Calculated properties

At the hybrid DFT (HSE06) level, a Si dangling bond (backed by three C) near the interface of nitrided SiO2 on the polar faces of 4H-SiC (0.7 Å into the 4H-SiC from interface 1, the Si face, (0001), of 4H-SiC against nitrided SiO2, total charge -1, reaction: Si-H + H in a bond of the channel → bare Si + H2) (remark: one path at one site in one model; the bonds that change differ from those named; only one step of a longer route, starting from an intermediate; this method missed its lab check) shows an energy of the initial state relative to the neutral dangling bond alone, H2 in the gas and an electron at the conduction edge of 4H-SiC of -0.74 eV, an energy of the transition state relative to the neutral dangling bond alone, H2 in the gas and an electron at the conduction edge of 4H-SiC of 0.76 eV and an energy of the final state relative to the neutral dangling bond alone, H2 in the gas and an electron at the conduction edge of 4H-SiC of 0.02 eV.